Calculated properties

| Compound | Space group | Theory | Remark | Formation energy referenced to the P42/mnm phases of MgF₂ and CaF₂ [meV/atom] |
|---|---|---|---|---|
| CaMgF4 | I41md | revPBE | doubtful: it includes the strain energy of another functional's geometry | 31.23 |